Calculated properties

WMoRu5Co (Amm2, No. 38), neutral ruthenium vacancy (VRu) (site 1 of 3), cell size N_atoms = 32; BEEF-vdW; average DOS within approximately ±0.4 eV of the Fermi level 0.991 states/eV per atom